Simulation summary

According to r²SCAN with HSE06 band edges, O on N's site in 3R beta-CuSCN (R3m) (in equilibrium with the phases into which the crystal would decompose) has a formation energy with Fermi level in mid gap of 1.12 eV.
According to r²SCAN+rVV10 with HSE06 band edges, a Hg vacancy defect in Cd2HgSeS2 (Cmc2_1, no. 36) (remark: further charges may be stable) has a transition level above valence band (+2/-1) of 0.50 eV, a transition level below conduction band (+2/-1) of 0.89 eV, a transition level above valence band (-1/-2) of 0.76 eV and a transition level below conduction band (-1/-2) of 0.63 eV.
At the r²SCAN with HSE06 band edges level, a Li dopant on a Mg site in Mg2AsN3 (Cmc2_1, no. 36) (remark: further charges may be stable) shows an emission width at 300 K (electron capture at charge 0) of 0.58 eV.
At the HSE06 level, PaO2Br (Cmcm, no. 63) shows a calculated layer band gap of 4.05 eV.
At the RPA+ on r²SCAN's orbitals level, interstitial He diffusion in ordered ferroelectric HZO (charge state 0) (remark: this method missed its lab check) shows a migration barrier (within the (0 1 0) plane) of 1.42 eV.
At the r²SCAN with HSE06 band edges level, a Pb dopant on a Bi site in GaBiTeO6 (P312, no. 149) shows a transition level above valence band (+1/0) of 0.78 eV, a transition level below conduction band (+1/0) of 2.81 eV, a transition level above valence band (0/-1) of 1.01 eV and a transition level below conduction band (0/-1) of 2.58 eV.
According to r²SCAN with HSE06 band edges, Cu on the Sc site in HfScCuSe4 (Imma, no. 74) (remark: further charges may be stable) has a transition level above valence band (-1/-2) of 0.54 eV and a transition level below conduction band (-1/-2) of 0.04 eV.
According to r2SCAN, a Mg dopant on a Hf site in hafnia (Pca2_1, no. 29) (remark: the host may rearrange around Mg_Hf(0)) has a transition level above valence band (0/-2) of 0.28 eV.
According to HSE06, a (10-11) slab of IrMgF6 (R-3, no. 148) (outermost layer half a layer of Mg, subsurface F, from the bulk band edges) has an ionization energy of 8.84 eV.
At the r²SCAN+rVV10 level, a disordered solid solution of Cd0.244Ge0.756Te (R3m, no. 160) shows a volume of 27.3 Å³/atom.
At the r²SCAN+rVV10 with HSE06 band edges level, a P dopant on a N site in C15H15NSe2 (P-1, no. 2) shows a transition level above valence band (+1/0) of 0.12 eV, a transition level below conduction band (+1/0) of 3.68 eV, a transition level above valence band (0/-1) of 3.40 eV and a transition level below conduction band (0/-1) of 0.40 eV.
At the r²SCAN with HSE06 band edges level, a N interstitial in α-calcium silicon nitride (remark: further charges may be stable) shows a unpaired electrons (charge +3) of 0.00, a unpaired electrons (charge +1) of 2, a unpaired electrons (charge 0) of 1, a unpaired electrons (charge -1) of 0.00 and a unpaired electrons (charge -3) of 0.00.